When a v_Hf (q = 0) center in LaHfNO2 [I2_12_12_1, no. 24] (30 atoms/cell) is calculated with r2SCAN meta-GGA, the mean outward shift of the defect site's first shell of neighbours is 0.084 Å and the largest shift of a host atom is 0.903 Å.
When PdAu2Cu4Sn5 [P3m1, no. 156] is calculated with r2SCAN meta-GGA, the density of states within about 0.4 eV of the Fermi level is 0.394 states/eV per atom.
We ran HSE06 hybrid DFT on a (010)-oriented HfVO4 surface [P2/c, no. 13] (10.2 Å thick film) and found that its net moment is 0.17 μB/atom.
We ran r2SCAN meta-GGA on a (001)-oriented ScPd4Au5 surface [P-1, no. 2] (18.2 Å thick film) and found that its work function is 4.86 eV.
We ran HSE06 hybrid DFT on Zn3Ga5 [R-3m, no. 166] (remark: doubtful) and found that its density of states within about 0.4 eV of the Fermi level is 0.266 states/eV per atom.
We ran SCAN+rVV10 on an Al_Si center (site 4 of 5) in GeSi5C6 [Cm, no. 8] (10% Al substitution) and found that its density of states within about 0.4 eV of the Fermi level is 0.043 states/eV per atom.
We ran HISS on a (110)-oriented Fe5Ga surface [C2/m, no. 12] (10.4 Å thick film) (remark: doubtful: it includes the strain energy of another functional's geometry) and found that its surface energy is 1.86 J/m2.
We ran DFT-LDA on a (001)-oriented SrPb2F6 surface [Immm, no. 71] (18.6 Å thick film) and found that its calculated band gap is 3.97 eV.